DFT results

[CCSD(T)//ωB97X-D3(BJ)] electron-impact fragmentation of SnBrI2 gas into a rearranged SnI2⁺ cation and the atomic anion Br⁻ (remark: not checked against measurements): thermochemical threshold at 0 K = 7.03 eV